First-principles data

The (112̄0) facet of Zn₂AsBr in R3m, no. 160 (thickness t = 10.1 Å) was studied in DFT-PBEsol (remark: doubtful: it includes the strain energy of another functional's geometry), where its surface energy γ equals 0.25 J m-2.
Within revPBE, the (0001) facet of Au-Ag compound AuAg₂ in P3̄m1, no. 164 (thickness t = 14.5 Å) is found to have a surface energy γ of 0.80 J m-2.
The (100) facet of monoclinic InGaO₃ (thickness t = 12.7 Å) was studied in PET-OMAD-S (machine-learned potential), where its surface energy γ equals 0.48 J m-2.
The (001) facet of calcium oxide (CaO) (thickness t = 9.6 Å) was studied in SevenNet-0 (machine-learned potential), where its surface energy γ equals 0.60 J m-2. As measured, CaO (Fm-3m) has a mean surface energy of 1.31 J/m² (heat of solution).
The (11-20) surface of HfTiN2 in P-6m2 (4.6 Å film) was studied in DFT-PBE, where its surface energy γ equals 2.51 J m-2.
Within PET-OMat-S (machine-learned potential), the (101̄0) facet of ZrHfC₂ (zirconium hafnium carbide) in R3̄m, no. 166 (thickness t = 3.8 Å) is found to have a surface energy γ of 2.67 J m-2.
The (010) facet of Au-Al compound AuAl in P2₁/m, no. 11 (thickness t = 8.7 Å) was studied in DFT-PBEsol (remark: doubtful: it includes the strain energy of another functional's geometry), where its surface energy γ equals 1.21 J m-2.
The (0001) facet of dhcp aluminum (thickness t = 16.5 Å) was studied in DFT-PBE, where its surface energy γ equals 0.82 J m-2. Experiment gives Al (Fm-3m) a mean surface energy of 1.08 J/m² (at the melting point).
Within MACE-MPA-0 (machine-learned potential), the (010) facet of Fe-Co compound Fe₃Co in Cmmm, no. 65 (thickness t = 8.1 Å) is found to have a surface energy γ of 2.44 J m-2.
Within DFT (r2SCAN), the (100) facet of HfSnO₄ (hafnium tin oxide) in Cmmm, no. 65 (thickness t = 6.8 Å) is found to have a surface energy γ of 1.03 J m-2.
The (100) surface of LaSi2NbO8 in I-4m2 (6.9 Å film) was studied in DFT-PBEsol, where its surface energy γ equals 0.48 J m-2.
The (001) surface of pyrite-type SnO2 in Pa-3 (7.7 Å film) was studied in SevenNet-0 (machine-learned potential), where its surface energy γ equals 1.32 J m-2.
The (0001) facet of hexagonal sodium antimonide (thickness t = 9.5 Å) was studied in SCAN (remark: doubtful: it includes the strain energy of another functional's geometry), where its surface energy γ equals 0.30 J m-2.
Within DFT-PBE, the (110) facet of chalcopyrite lithium indium telluride (thickness t = 4.6 Å) is found to have a surface energy γ of 0.19 J m-2.
Within DFT-PBE, the (112̄0) facet of Al₄PAs₂Sb in R3m, no. 160 (thickness t = 8.2 Å) is found to have a surface energy γ of 0.60 J m-2.
Within DFT (r2SCAN), the (010) facet of Ni-Au-Sn compound NiAuSn₈ in C222, no. 21 (thickness t = 22.8 Å) (remark: doubtful: it includes the strain energy of another functional's geometry) is found to have a surface energy γ of 0.45 J m-2.
The (112̄0) facet of RbSrCO₃F in P6̄m2, no. 187 (thickness t = 5.3 Å) was studied in r2SCAN+D3(BJ), where its surface energy γ equals 0.58 J m-2.
The (110) facet of GeSiO₄ in C222₁, no. 20 (thickness t = 15.2 Å) was studied in MACE-MPA-0 (machine-learned potential), where its surface energy γ equals 0.92 J m-2.
Within DFT-PBEsol, the (010) facet of barium selenite (BaSeO₃) in P2₁/m, no. 11 (thickness t = 8.5 Å) is found to have a surface energy γ of 0.49 J m-2.
Within PBE+U, the (100) facet of ramsdellite manganese dioxide (thickness t = 13.6 Å) (remark: not the ground state; doubtful: it includes the strain energy of another functional's geometry) is found to have a surface energy γ of 1.18 J m-2.
Within DFT (r2SCAN), the (101) surface of Ca3Cu2O4Cl2 in I4/mmm (11.4 Å film) (remark: doubtful: it includes the strain energy of another functional's geometry) is found to have a surface energy γ of 0.96 J m-2.
The (112̄0) facet of PdTeSe in P3m1, no. 156 (thickness t = 7.9 Å) was studied in PET-OMAD-S (machine-learned potential), where its surface energy γ equals 0.82 J m-2.
Within DFT (LDA), the (100) facet of rutile-type iridium oxide (thickness t = 11.3 Å) (remark: doubtful: it includes the strain energy of another functional's geometry) is found to have a surface energy γ of 2.55 J m-2.
The (010) facet of BaPSe₃ in P2₁/c, no. 14 (thickness t = 12.2 Å) was studied in PBE+D3 (remark: doubtful: it includes the strain energy of another functional's geometry), where its surface energy γ equals 0.54 J m-2.